Calculated properties

formula; symmetry; system; theory; remark; formation enthalpy [eV/atom]; experiment
Rb6Mn2O7; P21/c, no. 14; -; PBE+U; -; -1.72; -
WMoSe2Te2; P3m1, no. 156; -; r²SCAN+D3(BJ); -; -0.41; -
Sc2NbVAl4Sb4; C222; -; rSCAN; doubtful: it includes the strain energy of another functional's geometry; -0.24; -
ordered Sn0.5Ge0.5Te; Pmn21, no. 31; -; r²SCAN+rVV10; doubtful: it includes the strain energy of another functional's geometry; -0.13; -
InGa2Sb2Bi; P3m1; -; GGA-PBEsol; -; -0.04; -
NaCuF2; P4/mmm; -; GGA-PBE; -; -1.72; -
Ti7Nb2; P-6m2, no. 187; -; GGA-PBE; -; 0.04; -
orthorhombic MgGeN2; Pna21, no. 33; -; BLYP+D3; -; -0.90; -
ScAuC; P63mc, no. 186; -; PET-MAD-S 1.6 (machine-learned potential); -; 0.02; -
ordered In1.5Al0.5O3; R3, no. 146; -; PBE+D3(BJ); doubtful: it includes the strain energy of another functional's geometry; -1.95; -
Na2F3; R-3c; -; PET-MAD-S 1.6 (machine-learned potential); -; -2.20; -
karrooite (MgTi2O5); Cmcm, no. 63; -; BLYP; -; -3.25; formation enthalpy -2508.1 kJ/mol (298 K)
Si2N2O; Imm2, no. 44; -; GGA-PBEsol; -; -1.74; Si2N2O (sinoite, Cmc21): formation enthalpy -887.5 kJ/mol (298.15 K)
WHfSe4; P3m1; -; PET-OMat-S (machine-learned potential); doubtful: it includes the strain energy of another functional's geometry; -0.73; -
beta-Ge3N4; P63/m, no. 176; initialized in the P63 phase; GGA-PBEsol; -; -0.19; Ge3N4 (phase not stated): formation enthalpy -65.3 kJ/mol, or -0.0967 eV/atom (298 K)
MgZnCl4; P2/m; -; PBEsol+D3; -; -1.65; -
InN; F-43m; -; LDA; -; -0.17; InN (P63mc): formation enthalpy -4.8 kcal/mol (298 K)
Mn6RuPtN2; P4/mmm, no. 123; -; GGA-PBE; doubtful; -0.27; -
RuCo11; Pmm2; -; GGA-PBE; -; 0.05; -
PdCuNiSn; Pmm2, no. 25; -; GGA-PBE; doubtful: it includes the strain energy of another functional's geometry; -0.18; -
Cs2Sr8Si3S5; Fmm2, no. 42; -; r²SCAN; -; -1.12; -
ordered ZnS0.5Se0.5; P-4m2, no. 115; -; GGA-PBEsol; -; -0.74; -
PdSi; P213, no. 198; -; LDA; -; -0.45; PdSi (Pnma): formation enthalpy -54 kJ/mol
ZnMnSe2; R3m; -; PET-OMat-S (machine-learned potential); -; -0.55; -
ordered In0.25Ga0.75P; R3m, no. 160; -; SevenNet-0 (machine-learned potential); -; -0.35; -
γ-GaSe; R3m; -; PBE+D3(BJ); -; -0.57; GaSe (phase not stated): formation enthalpy -145 kJ/mol (single crystal, 298.15 K, combustion and synthesis calorimetry)
TiSiO4; Pmn21, no. 31; -; SCAN; -; -3.12; -
Sr2ZrSnO6; Amm2, no. 38; -; GGA-PBEsol; -; -2.85; -
MgMn6Ga3As3; P-6m2, no. 187; -; PET-OMat-S (machine-learned potential); -; -0.19; -
InAl6Sb7; R3m, no. 160; -; PET-OMat-S (machine-learned potential); -; -0.13; -
TiBiFe2O6; R3, no. 146; -; SCAN; doubtful: it includes the strain energy of another functional's geometry; -1.97; -
HfMoRu2N2; P4mm, no. 99; -; GGA-PBE; -; 0.18; -